Relaxed structures from a DFT study of Ce on Ta's site in Ta2O5 (C2/c)

They can include metastable forms and reference structures, such as a clean host or a free molecule. Learned potentials proposed many of the starting structures, and made any amorphous part.

A periodic cell (CeO50Ta19, charge -1), relaxed in HSE06 with forces of up to 0.26 eV/Å left:
70
Lattice="6.4114 -7.3006 0.0282 -7.7548 -2.4335 5.341 -5.068 -7.3006 -5.3974" pbc="T T T"
Ta -0.846 -13.4 -4.122
O -5.665 -6.992 -4.062
Ta -3.626 -10.946 -3.962
Ce -3.727 -6.124 -4.012
O -1.763 -10.081 -3.393
O -1.844 -14.937 -3.344
O -4.256 -9.418 -2.852
O 2.012 -11.743 -2.795
O -0.778 -12.425 -2.552
O -7.182 -9.973 -2.599
O -0.812 -7.555 -2.589
O -3.27 -11.787 -2.042
O 3.147 -9.369 -1.978
O -3.28 -6.966 -1.873
Ta -7.855 -8.493 -1.459
O -6.086 -12.631 -1.409
Ta -1.439 -10.948 -1.447
Ta -1.454 -6.061 -1.417
Ta -4.325 -13.372 -1.303
O 0.317 -10.209 -1.288
O -6.07 -7.828 -1.335
Ta 2.107 -6.075 -1.266
O 0.335 -5.398 -1.321
Ta 2.099 -10.89 -1.214
Ta -4.295 -8.521 -1.244
O -8.826 -11.872 -0.762
O -2.446 -14.254 -0.68
O -2.449 -9.395 -0.681
O 3.927 -6.954 -0.686
O -2.461 -4.519 -0.678
O -5.01 -14.864 -0.418
O 1.459 -2.734 -0.153
O -4.936 -10.024 -0.14
O 1.464 -7.592 -0.148
O -4.943 -5.127 -0.147
O -7.834 -14.361 0.104
O -1.453 -11.889 0.119
O -7.836 -9.476 0.082
O -1.426 -7.038 0.146
O -1.462 -2.186 0.102
O -10.252 -10.223 0.532
O -3.959 -12.528 0.658
O -3.952 -7.661 0.691
O 2.41 -5.201 0.666
O -3.947 -2.754 0.702
Ta -8.514 -10.974 1.209
Ta -2.104 -8.54 1.239
Ta -8.515 -6.086 1.23
O -6.721 -11.663 1.298
O -6.736 -6.771 1.313
O -0.337 -4.316 1.35
Ta -2.125 -3.661 1.261
Ta -4.959 -10.984 1.427
O -0.335 -9.226 1.377
Ta 1.431 -8.497 1.447
Ta -4.956 -6.101 1.404
O -3.125 -10.069 2.003
O -9.455 -7.577 2.045
O -3.111 -5.218 1.984
O -5.648 -9.474 2.516
O 0.79 -6.957 2.477
O -5.602 -4.621 2.516
O -2.117 -7.577 2.799
O -8.512 -5.069 2.761
O -4.618 -6.976 3.343
O -4.623 -2.092 3.342
Ta -2.764 -10.916 3.949
Ta -2.759 -6.098 3.934
O -0.973 -10.251 4.073
Ta -5.607 -3.657 4.087

A periodic cell (CeO50Ta19, charge -2, net moment 1 μB), relaxed in HSE06 with forces of up to 0.12 eV/Å left:
70
Lattice="6.4114 -7.3006 0.0282 -7.7548 -2.4335 5.341 -5.068 -7.3006 -5.3974" pbc="T T T"
Ta -0.867 -13.408 -4.126
O -5.792 -7.104 -4.068
Ta -3.624 -10.944 -3.953
Ce -3.789 -6.168 -4.023
O -1.747 -10.085 -3.401
O -1.879 -14.935 -3.321
O -4.243 -9.399 -2.855
O 2.002 -11.668 -2.776
O -7.175 -9.96 -2.599
O -0.81 -7.555 -2.586
O -0.756 -12.431 -2.546
O -3.251 -11.762 -2.063
O 3.156 -9.345 -1.97
O -3.262 -6.983 -1.797
Ta -1.435 -10.961 -1.45
Ta -7.853 -8.484 -1.456
O -6.099 -12.591 -1.427
Ta -1.472 -6.061 -1.416
Ta -4.348 -13.382 -1.314
O 0.306 -10.187 -1.269
O -6.063 -7.826 -1.324
Ta 2.098 -6.073 -1.276
O 0.329 -5.405 -1.312
Ta 2.095 -10.87 -1.202
Ta -4.287 -8.523 -1.23
O -8.808 -11.89 -0.778
O -2.438 -14.251 -0.677
O -2.444 -9.4 -0.673
O 3.915 -6.95 -0.7
O -2.463 -4.515 -0.666
O -5.024 -14.859 -0.557
O 1.469 -7.603 -0.163
O 1.459 -2.74 -0.157
O -4.926 -10.03 -0.133
O -4.942 -5.124 -0.14
O -7.815 -14.377 0.108
O -1.448 -11.89 0.119
O -7.823 -9.474 0.081
O -1.464 -2.198 0.09
O -1.411 -7.037 0.162
O -10.203 -10.279 0.504
O 2.389 -5.196 0.647
O -3.962 -12.537 0.658
O -3.954 -7.671 0.707
O -3.939 -2.74 0.734
Ta -8.508 -10.975 1.211
Ta -2.096 -8.541 1.23
Ta -8.524 -6.091 1.237
O -6.706 -11.669 1.285
O -6.735 -6.767 1.318
Ta -2.134 -3.658 1.265
Ta -4.949 -10.992 1.433
O -0.336 -9.236 1.394
Ta -4.954 -6.102 1.407
O -0.337 -4.3 1.353
Ta 1.423 -8.477 1.455
O -3.119 -10.068 2.007
O -3.103 -5.224 1.982
O -9.416 -7.56 2.081
O 0.787 -6.91 2.416
O -5.655 -9.473 2.505
O -5.591 -4.627 2.514
O -2.117 -7.584 2.797
O -8.507 -5.05 2.757
O -4.618 -6.979 3.343
O -4.626 -2.087 3.349
Ta -2.743 -6.107 3.936
Ta -2.763 -10.906 3.953
O -0.963 -10.251 4.09
Ta -5.595 -3.663 4.092

A periodic cell (CeO50Ta19, net moment 1 μB), relaxed in HSE06:
70
Lattice="6.4114 -7.3006 0.0282 -7.7548 -2.4335 5.341 -5.068 -7.3006 -5.3974" pbc="T T T"
Ta -0.858 -13.386 -4.118
O -5.656 -6.982 -4.052
Ta -3.614 -10.897 -3.995
Ce -3.729 -6.208 -3.887
O -1.759 -10.069 -3.393
O -1.837 -14.931 -3.341
O -4.246 -9.383 -2.858
O 2.019 -11.765 -2.8
O -0.792 -12.411 -2.552
O -7.194 -9.983 -2.581
O -0.818 -7.549 -2.585
O -3.266 -11.733 -2.057
O 3.152 -9.379 -1.981
O -3.279 -6.971 -1.827
Ta -7.845 -8.513 -1.476
Ta -4.242 -13.256 -1.383
O -6.058 -12.704 -1.365
Ta -1.397 -10.91 -1.438
Ta -1.426 -6.069 -1.396
O 0.349 -10.198 -1.272
O -6.077 -7.821 -1.331
Ta 2.116 -6.076 -1.269
O 0.346 -5.384 -1.315
Ta 2.127 -10.907 -1.205
Ta -4.303 -8.545 -1.214
O -8.828 -11.865 -0.758
O -2.585 -14.307 -0.679
O -2.443 -9.394 -0.675
O 3.932 -6.951 -0.679
O -2.448 -4.518 -0.665
O -5.031 -14.892 -0.494
O -4.936 -5.136 -0.152
O 1.45 -2.717 -0.186
O -4.941 -10.048 -0.146
O 1.468 -7.58 -0.15
O -7.803 -14.369 0.108
O -1.477 -11.925 0.08
O -7.839 -9.467 0.082
O -1.459 -2.182 0.11
O -1.42 -7.036 0.166
O -10.263 -10.2 0.524
O -3.974 -12.54 0.651
O -3.957 -7.672 0.703
O 2.422 -5.174 0.666
O -3.941 -2.752 0.699
Ta -8.507 -10.963 1.204
Ta -8.547 -6.089 1.243
O -6.725 -11.662 1.308
Ta -2.107 -8.543 1.255
O -6.755 -6.767 1.294
Ta -2.118 -3.673 1.259
Ta -4.958 -10.995 1.438
O -0.331 -9.223 1.377
Ta 1.433 -8.502 1.435
Ta -4.972 -6.108 1.401
O -0.322 -4.298 1.377
O -3.126 -10.077 2.003
O -3.1 -5.219 1.988
O -9.481 -7.59 2.059
O -5.644 -9.473 2.514
O 0.809 -6.925 2.46
O -5.602 -4.617 2.5
O -2.115 -7.585 2.816
O -8.514 -5.079 2.762
O -4.612 -6.968 3.347
O -4.637 -2.08 3.33
Ta -2.776 -6.106 3.937
Ta -2.769 -10.913 3.955
O -0.978 -10.248 4.064
Ta -5.61 -3.639 4.059

A periodic cell (CeO50Ta19, charge -3), relaxed in HSE06 with forces of up to 0.15 eV/Å left:
70
Lattice="6.4114 -7.3006 0.0282 -7.7548 -2.4335 5.341 -5.068 -7.3006 -5.3974" pbc="T T T"
Ta -0.862 -13.384 -4.136
O -5.733 -7.046 -4.068
Ce -3.762 -6.204 -3.96
Ta -3.639 -10.932 -3.944
O -1.744 -10.087 -3.409
O -1.868 -14.935 -3.349
O -4.235 -9.422 -2.859
O 2.032 -11.72 -2.794
O -0.767 -12.423 -2.558
O -7.168 -9.947 -2.625
O -0.807 -7.547 -2.608
O -3.266 -11.777 -2.05
O 3.145 -9.355 -1.966
O -3.242 -6.976 -1.783
Ta -1.46 -10.943 -1.461
Ta -7.843 -8.471 -1.476
Ta -1.481 -6.039 -1.47
O -6.086 -12.607 -1.409
Ta -4.339 -13.39 -1.283
O 0.311 -10.2 -1.297
O -6.08 -7.786 -1.321
Ta 2.094 -6.069 -1.264
O 0.344 -5.396 -1.318
Ta 2.084 -10.875 -1.214
Ta -4.302 -8.505 -1.231
O -8.818 -11.882 -0.779
O -2.435 -14.237 -0.699
O -2.441 -9.401 -0.688
O 3.934 -6.943 -0.703
O -2.465 -4.501 -0.686
O -4.996 -14.859 -0.422
O -4.949 -5.117 -0.153
O 1.46 -2.725 -0.16
O -4.94 -10.018 -0.135
O 1.474 -7.592 -0.148
O -7.814 -14.361 0.104
O -1.433 -11.896 0.105
O -7.829 -9.482 0.055
O -1.425 -7.038 0.128
O -1.461 -2.181 0.068
O -10.232 -10.24 0.522
O -3.955 -12.518 0.651
O -3.953 -7.656 0.699
O 2.405 -5.195 0.652
O -3.949 -2.747 0.712
Ta -8.501 -10.973 1.188
Ta -2.078 -8.509 1.198
Ta -8.502 -6.083 1.215
Ta -2.127 -3.633 1.228
O -6.715 -11.665 1.292
O -6.73 -6.763 1.326
O -0.34 -4.31 1.333
Ta -4.943 -10.975 1.433
O -0.33 -9.251 1.363
Ta -4.937 -6.093 1.407
Ta 1.423 -8.492 1.46
O -3.136 -10.055 1.975
O -9.436 -7.567 2.002
O -3.1 -5.205 1.979
O -5.659 -9.469 2.512
O 0.77 -6.948 2.467
O -5.597 -4.619 2.505
O -8.503 -5.045 2.744
O -2.107 -7.574 2.803
O -4.61 -6.971 3.338
O -4.623 -2.081 3.338
Ta -2.764 -10.888 3.909
Ta -2.746 -6.111 3.916
O -0.962 -10.241 4.078
Ta -5.597 -3.669 4.092

A periodic cell (CeO50Ta19, charge -3, net moment 2 μB), relaxed in HSE06 with forces of up to 0.13 eV/Å left:
70
Lattice="6.4114 -7.3006 0.0282 -7.7548 -2.4335 5.341 -5.068 -7.3006 -5.3974" pbc="T T T"
Ta -0.869 -13.389 -4.138
O -5.801 -7.102 -4.089
Ce -3.797 -6.206 -3.994
Ta -3.631 -10.921 -3.947
O -1.737 -10.085 -3.41
O -1.883 -14.926 -3.332
O -4.23 -9.393 -2.86
O 2.017 -11.677 -2.788
O -0.75 -12.429 -2.554
O -7.168 -9.945 -2.617
O -0.811 -7.547 -2.602
O -3.251 -11.765 -2.07
O 3.156 -9.35 -1.965
O -3.252 -6.977 -1.782
Ta -1.446 -10.952 -1.462
Ta -7.847 -8.469 -1.467
O -6.093 -12.588 -1.427
Ta -1.482 -6.046 -1.446
Ta -4.351 -13.388 -1.298
O 0.31 -10.184 -1.285
O -6.066 -7.804 -1.326
Ta 2.092 -6.067 -1.271
O 0.334 -5.402 -1.312
Ta 2.085 -10.871 -1.214
Ta -4.291 -8.516 -1.213
O -8.808 -11.889 -0.785
O -2.436 -14.241 -0.691
O -2.438 -9.406 -0.681
O 3.921 -6.941 -0.714
O -2.463 -4.508 -0.673
O -5.016 -14.852 -0.51
O 1.475 -7.597 -0.156
O -4.948 -5.119 -0.151
O 1.458 -2.729 -0.167
O -4.934 -10.029 -0.135
O -7.81 -14.367 0.104
O -1.434 -11.893 0.107
O -7.814 -9.474 0.063
O -1.416 -7.042 0.146
O -1.462 -2.191 0.07
O -10.201 -10.263 0.499
O -3.956 -12.522 0.645
O 2.395 -5.185 0.642
O -3.951 -7.666 0.705
O -3.942 -2.74 0.723
Ta -8.5 -10.969 1.194
Ta -2.075 -8.522 1.209
Ta -8.514 -6.087 1.223
Ta -2.13 -3.639 1.243
O -6.709 -11.665 1.284
O -6.733 -6.76 1.319
O -0.336 -4.295 1.343
Ta -4.942 -10.984 1.442
O -0.327 -9.252 1.378
Ta -4.942 -6.098 1.403
Ta 1.423 -8.48 1.461
O -3.136 -10.063 1.99
O -9.42 -7.556 2.046
O -3.097 -5.213 1.974
O 0.774 -6.917 2.431
O -5.664 -9.47 2.506
O -5.589 -4.619 2.504
O -8.501 -5.041 2.746
O -2.109 -7.581 2.802
O -4.611 -6.97 3.334
O -4.621 -2.078 3.342
Ta -2.759 -10.887 3.928
Ta -2.739 -6.113 3.919
O -0.957 -10.242 4.085
Ta -5.594 -3.663 4.091

A periodic cell (CeO50Ta19, charge +1), relaxed in DD-RSH-CAM with forces of up to 0.45 eV/Å left:
70
Lattice="6.4114 -7.3006 0.0282 -7.7548 -2.4335 5.341 -5.068 -7.3006 -5.3974" pbc="T T T"
Ta -0.942 -13.382 -4.155
O -5.787 -7.059 -4.135
Ce -3.868 -6.382 -4.089
Ta -3.609 -10.903 -3.948
O -1.736 -10.06 -3.378
O -1.895 -14.926 -3.314
O -4.229 -9.389 -2.86
O 2.894 -11.773 -2.845
O -0.892 -7.435 -2.705
O -0.75 -12.451 -2.58
O -7.207 -9.946 -2.606
O -3.202 -11.799 -2.041
O 3.144 -9.341 -1.959
O -3.314 -6.987 -1.871
Ta -1.416 -10.924 -1.537
O 0.461 -10.398 -1.474
Ta -7.854 -8.463 -1.477
O -6.11 -12.674 -1.388
O 0.262 -5.444 -1.375
O -6.067 -7.851 -1.343
Ta -1.521 -6.144 -1.349
Ta 2.045 -6.068 -1.276
Ta -4.35 -13.355 -1.238
Ta -4.306 -8.553 -1.212
Ta 2.23 -10.863 -1.06
O -8.833 -11.885 -0.75
O -2.404 -9.414 -0.691
O 3.874 -6.967 -0.699
O -2.443 -14.25 -0.616
O -2.427 -4.559 -0.563
O -4.969 -14.817 -0.279
O -4.898 -5.172 -0.194
O 1.475 -2.742 -0.15
O -4.917 -10.028 -0.118
O 1.438 -7.566 -0.112
O -7.833 -9.485 0.045
O -7.849 -14.387 0.1
O -1.385 -11.807 0.121
O -1.488 -2.228 0.104
O -1.422 -7.079 0.176
O -10.248 -10.236 0.484
O -3.926 -12.452 0.621
O 2.385 -5.19 0.645
O -3.964 -2.768 0.633
O -3.945 -7.678 0.684
Ta -8.481 -10.944 1.147
Ta -8.474 -5.883 1.141
O -6.715 -11.658 1.319
Ta -2.126 -8.59 1.268
O -6.772 -6.732 1.302
Ta -2.062 -3.698 1.312
O -0.347 -9.235 1.379
Ta -4.964 -6.121 1.386
O -0.3 -4.316 1.422
Ta -4.971 -10.956 1.473
Ta 1.376 -8.437 1.499
O -3.134 -10.068 2.039
O -3.12 -5.22 2.004
O -9.922 -7.334 2.216
O -5.676 -9.463 2.51
O 0.747 -6.972 2.54
O -5.599 -4.631 2.466
O -2.133 -7.595 2.8
O -8.532 -5.025 2.751
O -4.65 -6.988 3.323
O -4.635 -2.111 3.323
Ta -2.786 -6.133 3.924
Ta -2.769 -10.904 4.001
Ta -5.592 -3.695 4.037
O -7.365 -2.97 4.108

A periodic cell (CeO50Ta19, charge -1), relaxed in DD-RSH-CAM with forces of up to 0.25 eV/Å left:
70
Lattice="6.4114 -7.3006 0.0282 -7.7548 -2.4335 5.341 -5.068 -7.3006 -5.3974" pbc="T T T"
Ta -0.86 -13.396 -4.13
O -5.671 -6.959 -4.061
Ta -3.622 -10.94 -3.955
Ce -3.725 -6.129 -4.012
O -1.763 -10.071 -3.386
O -1.843 -14.931 -3.337
O 2.032 -11.759 -2.773
O -4.242 -9.426 -2.832
O -0.793 -12.414 -2.572
O -7.197 -9.965 -2.617
O -0.827 -7.546 -2.612
O -3.27 -11.792 -2.05
O 3.145 -9.377 -1.984
O -3.28 -6.978 -1.88
Ta -1.445 -10.951 -1.453
Ta -7.86 -8.499 -1.467
O -6.088 -12.662 -1.41
Ta -1.46 -6.068 -1.426
Ta -4.32 -13.374 -1.298
O 0.318 -10.241 -1.287
O -6.069 -7.862 -1.336
Ta 2.112 -6.081 -1.257
O 0.334 -5.434 -1.323
Ta 2.104 -10.896 -1.206
Ta -4.288 -8.525 -1.234
O -8.824 -11.883 -0.755
O -2.442 -14.263 -0.674
O -2.447 -9.403 -0.672
O 3.927 -6.963 -0.681
O -2.458 -4.528 -0.671
O -4.991 -14.851 -0.4
O -4.92 -10.014 -0.119
O 1.477 -7.584 -0.129
O -4.929 -5.119 -0.127
O 1.473 -2.725 -0.135
O -7.852 -14.37 0.086
O -1.467 -11.898 0.1
O -7.848 -9.486 0.064
O -1.44 -7.046 0.128
O -1.476 -2.192 0.084
O -10.249 -10.219 0.525
O -3.959 -12.52 0.652
O -3.953 -7.652 0.685
O 2.405 -5.191 0.659
O -3.948 -2.745 0.695
Ta -8.518 -10.972 1.199
Ta -2.109 -8.533 1.233
Ta -8.519 -6.08 1.224
O -6.72 -11.631 1.3
O -6.735 -6.737 1.313
Ta -2.131 -3.654 1.252
Ta -4.952 -10.979 1.435
O -0.335 -9.192 1.377
Ta -4.95 -6.095 1.412
O -0.338 -4.282 1.35
Ta 1.437 -8.492 1.456
O -3.123 -10.059 2.01
O -9.454 -7.567 2.049
O -3.109 -5.208 1.99
O -5.633 -9.484 2.536
O 0.804 -6.966 2.494
O -5.587 -4.63 2.534
O -8.526 -5.059 2.742
O -2.131 -7.567 2.782
O -4.621 -6.986 3.336
O -4.624 -2.101 3.337
Ta -2.77 -10.921 3.941
Ta -2.767 -6.102 3.927
O -0.973 -10.284 4.073
Ta -5.6 -3.664 4.094

A periodic cell (CeO50Ta19, charge -2, net moment 1 μB), relaxed in DD-RSH-CAM with forces of up to 0.20 eV/Å left:
70
Lattice="6.4114 -7.3006 0.0282 -7.7548 -2.4335 5.341 -5.068 -7.3006 -5.3974" pbc="T T T"
Ta -0.881 -13.404 -4.13
O -5.808 -7.079 -4.057
Ce -3.795 -6.178 -4.03
Ta -3.624 -10.936 -3.948
O -1.75 -10.073 -3.397
O -1.881 -14.932 -3.313
O 2.016 -11.689 -2.75
O -4.23 -9.404 -2.839
O -0.777 -12.416 -2.565
O -7.19 -9.954 -2.615
O -0.831 -7.546 -2.612
O -3.249 -11.764 -2.073
O 3.158 -9.352 -1.975
O -3.264 -6.993 -1.793
Ta -1.438 -10.96 -1.456
Ta -7.853 -8.49 -1.461
O -6.1 -12.622 -1.428
Ta -1.48 -6.066 -1.426
Ta -4.343 -13.383 -1.31
O 0.306 -10.214 -1.267
O -6.063 -7.857 -1.323
Ta 2.097 -6.08 -1.271
O 0.326 -5.442 -1.313
Ta 2.097 -10.875 -1.197
Ta -4.285 -8.528 -1.221
O -8.807 -11.902 -0.773
O -2.432 -14.259 -0.67
O -2.444 -9.405 -0.665
O 3.91 -6.958 -0.694
O -2.462 -4.523 -0.657
O -4.996 -14.854 -0.546
O -4.91 -10.023 -0.113
O 1.482 -7.595 -0.143
O -4.928 -5.114 -0.121
O 1.472 -2.73 -0.142
O -7.832 -14.388 0.09
O -1.463 -11.895 0.099
O -7.831 -9.486 0.062
O -1.423 -7.044 0.145
O -1.478 -2.201 0.075
O -10.19 -10.277 0.487
O 2.382 -5.186 0.639
O -3.961 -12.529 0.652
O -3.952 -7.664 0.702
O -3.938 -2.732 0.728
Ta -8.506 -10.975 1.201
Ta -2.098 -8.532 1.225
Ta -8.524 -6.083 1.232
O -6.702 -11.642 1.289
O -6.733 -6.734 1.317
Ta -2.136 -3.653 1.258
Ta -4.943 -10.989 1.441
O -0.337 -9.204 1.393
Ta -4.949 -6.099 1.413
O -0.337 -4.267 1.355
Ta 1.426 -8.475 1.464
O -3.118 -10.056 2.015
O -3.103 -5.215 1.989
O -9.408 -7.543 2.089
O 0.803 -6.916 2.432
O -5.642 -9.483 2.522
O -5.576 -4.637 2.529
O -8.519 -5.035 2.739
O -2.128 -7.575 2.782
O -4.62 -6.988 3.336
O -4.626 -2.096 3.343
Ta -2.766 -10.908 3.947
Ta -2.747 -6.112 3.931
Ta -5.592 -3.67 4.093
O -7.374 -2.978 4.064

A periodic cell (CeO50Ta19, charge -3), relaxed in DD-RSH-CAM with forces of up to 0.21 eV/Å left:
70
Lattice="6.4114 -7.3006 0.0282 -7.7548 -2.4335 5.341 -5.068 -7.3006 -5.3974" pbc="T T T"
Ta -0.863 -13.369 -4.147
O -5.686 -6.97 -4.074
Ce -3.742 -6.19 -3.968
Ta -3.64 -10.917 -3.939
O -1.852 -14.925 -3.353
O -1.748 -10.073 -3.396
O 2.049 -11.767 -2.782
O -4.223 -9.424 -2.836
O -0.788 -12.411 -2.582
O -7.184 -9.941 -2.642
O -0.825 -7.535 -2.628
O -3.27 -11.788 -2.054
O 3.142 -9.382 -1.969
O -3.25 -6.978 -1.832
Ta -1.468 -10.943 -1.466
Ta -7.845 -8.479 -1.481
Ta -1.47 -6.043 -1.469
O -6.079 -12.651 -1.4
Ta -4.326 -13.386 -1.273
O 0.316 -10.245 -1.302
O -6.076 -7.819 -1.329
Ta 2.102 -6.076 -1.251
O 0.347 -5.433 -1.318
Ta 2.085 -10.893 -1.208
Ta -4.299 -8.517 -1.209
O -8.827 -11.884 -0.763
O -2.441 -14.247 -0.699
O -2.437 -9.405 -0.683
O 3.94 -6.953 -0.692
O -2.471 -4.517 -0.682
O -4.977 -14.854 -0.366
O -4.928 -10.014 -0.112
O 1.491 -7.581 -0.118
O -4.943 -5.113 -0.14
O 1.474 -2.71 -0.144
O -7.84 -9.492 0.041
O -7.834 -14.359 0.083
O -1.454 -11.909 0.086
O -1.447 -7.047 0.105
O -1.475 -2.185 0.053
O -10.246 -10.207 0.526
O -3.959 -12.514 0.643
O -3.946 -7.643 0.686
O 2.416 -5.179 0.651
O -3.955 -2.746 0.695
Ta -8.505 -10.968 1.18
Ta -2.082 -8.504 1.197
Ta -8.501 -6.083 1.205
Ta -2.128 -3.624 1.218
O -6.723 -11.631 1.302
O -6.733 -6.735 1.326
O -0.338 -4.277 1.333
Ta -4.942 -10.975 1.448
O -0.328 -9.214 1.355
Ta -4.934 -6.09 1.414
Ta 1.431 -8.498 1.471
O -3.148 -10.047 1.978
O -9.461 -7.568 1.993
O -3.101 -5.192 1.985
O -5.645 -9.482 2.537
O 0.786 -6.965 2.504
O -5.588 -4.624 2.52
O -8.521 -5.046 2.727
O -2.119 -7.56 2.791
O -4.606 -6.978 3.331
O -4.619 -2.086 3.333
Ta -2.769 -10.897 3.895
Ta -2.756 -6.11 3.902
O -0.966 -10.274 4.071
Ta -5.602 -3.672 4.093

A periodic cell (CeO50Ta19, charge -3), relaxed in DD-RSH-CAM:
70
Lattice="6.4114 -7.3006 0.0282 -7.7548 -2.4335 5.341 -5.068 -7.3006 -5.3974" pbc="T T T"
Ta -0.884 -13.384 -4.141
O -5.814 -7.072 -4.078
Ce -3.793 -6.216 -4.001
Ta -3.629 -10.916 -3.941
O -1.74 -10.073 -3.405
O -1.882 -14.921 -3.324
O 2.024 -11.703 -2.756
O -4.218 -9.396 -2.847
O -0.769 -12.414 -2.572
O -7.183 -9.939 -2.634
O -0.834 -7.536 -2.631
O -3.249 -11.765 -2.081
O 3.157 -9.362 -1.973
O -3.257 -6.992 -1.776
Ta -1.447 -10.95 -1.467
Ta -7.847 -8.475 -1.473
Ta -1.493 -6.054 -1.453
O -6.093 -12.622 -1.428
Ta -4.344 -13.384 -1.298
O 0.311 -10.209 -1.284
O -6.064 -7.838 -1.325
Ta 2.092 -6.076 -1.263
O 0.331 -5.442 -1.314
Ta 2.088 -10.878 -1.204
Ta -4.285 -8.523 -1.206
O -8.808 -11.9 -0.777
O -2.425 -14.249 -0.683
O -2.44 -9.417 -0.675
O 3.92 -6.95 -0.709
O -2.464 -4.515 -0.664
O -4.985 -14.843 -0.503
O -4.918 -10.021 -0.117
O 1.488 -7.59 -0.137
O -4.935 -5.107 -0.128
O 1.471 -2.721 -0.15
O -7.82 -9.485 0.045
O -7.826 -14.378 0.088
O -1.447 -11.896 0.086
O -1.434 -7.05 0.131
O -1.476 -2.195 0.055
O -10.187 -10.262 0.478
O -3.954 -12.514 0.636
O 2.39 -5.174 0.636
O -3.961 -7.658 0.702
O -3.941 -2.733 0.716
Ta -8.496 -10.97 1.184
Ta -2.078 -8.513 1.202
Ta -8.515 -6.077 1.219
Ta -2.136 -3.634 1.235
O -6.704 -11.637 1.288
O -6.73 -6.727 1.316
O -0.338 -4.261 1.346
Ta -4.933 -10.98 1.45
O -0.326 -9.219 1.377
Ta -4.938 -6.093 1.413
Ta 1.428 -8.479 1.467
O -3.139 -10.053 2
O -3.098 -5.203 1.981
O -9.408 -7.531 2.054
O 0.79 -6.924 2.446
O -5.653 -9.482 2.524
O -5.577 -4.627 2.521
O -8.509 -5.022 2.727
O -2.123 -7.57 2.789
O -4.615 -6.978 3.327
O -4.619 -2.087 3.334
Ta -2.764 -10.89 3.922
Ta -2.747 -6.12 3.913
Ta -5.59 -3.67 4.091
O -7.368 -2.968 4.063

A periodic cell (CeO50Ta19, net moment 1 μB), relaxed in DD-RSH-CAM with forces of up to 0.12 eV/Å left:
70
Lattice="6.4114 -7.3006 0.0282 -7.7548 -2.4335 5.341 -5.068 -7.3006 -5.3974" pbc="T T T"
Ta -0.869 -13.38 -4.126
O -5.665 -6.951 -4.052
Ta -3.612 -10.889 -3.989
Ce -3.734 -6.229 -3.867
O -1.761 -10.056 -3.387
O -1.837 -14.923 -3.335
O 2.04 -11.782 -2.777
O -4.234 -9.388 -2.84
O -0.809 -12.398 -2.573
O -7.21 -9.971 -2.599
O -0.835 -7.539 -2.607
O -3.269 -11.737 -2.066
O 3.153 -9.386 -1.986
O -3.278 -6.984 -1.83
Ta -7.851 -8.514 -1.481
Ta -4.231 -13.256 -1.377
O -6.051 -12.742 -1.361
Ta -1.4 -10.913 -1.445
Ta -1.425 -6.071 -1.403
O 0.348 -10.229 -1.271
O -6.075 -7.855 -1.331
Ta 2.121 -6.081 -1.264
O 0.349 -5.417 -1.317
Ta 2.13 -10.911 -1.2
Ta -4.301 -8.554 -1.201
O -8.826 -11.874 -0.752
O -2.581 -14.307 -0.678
O -2.443 -9.402 -0.666
O 3.931 -6.96 -0.674
O -2.447 -4.526 -0.658
O -5.018 -14.899 -0.476
O 1.464 -2.706 -0.168
O -4.926 -10.043 -0.126
O 1.483 -7.57 -0.13
O -4.921 -5.126 -0.133
O -7.825 -14.375 0.088
O -1.494 -11.932 0.06
O -7.852 -9.475 0.064
O -1.433 -7.043 0.147
O -1.473 -2.189 0.091
O -10.259 -10.196 0.515
O -3.976 -12.534 0.645
O -3.956 -7.663 0.697
O 2.417 -5.164 0.66
O -3.941 -2.743 0.693
Ta -8.509 -10.959 1.194
Ta -2.109 -8.535 1.25
Ta -8.551 -6.087 1.234
O -6.725 -11.631 1.311
O -6.754 -6.734 1.293
Ta -2.121 -3.664 1.253
Ta -4.955 -10.993 1.448
O -0.331 -9.189 1.376
Ta 1.437 -8.498 1.443
Ta -4.967 -6.103 1.408
O -0.323 -4.265 1.378
O -3.126 -10.067 2.009
O -3.098 -5.208 1.994
O -9.482 -7.58 2.062
O -5.629 -9.482 2.533
O 0.823 -6.933 2.481
O -5.587 -4.626 2.518
O -8.53 -5.069 2.74
O -2.128 -7.575 2.798
O -4.611 -6.975 3.34
O -4.638 -2.086 3.325
Ta -2.771 -10.918 3.946
Ta -2.776 -6.108 3.93
O -0.977 -10.279 4.061
Ta -5.605 -3.644 4.064
